Calculated properties

r²SCAN+rVV10 predicts that In1 K2 Na1 Sb2 (Cmce) has an atomic volume of 33.3 A^3/atom.
r²SCAN shifted to the HSE06 gap gives Ca6 H1 N1 Si2 (P2$_1$/c) a RI at 589 nm (vibration direction 10° from a) of 3.96, an index of refraction along b at a wavelength of 589 nm of 4.01 and a refractive index at 25° from [001] at a wavelength of 589 nm of 4.08.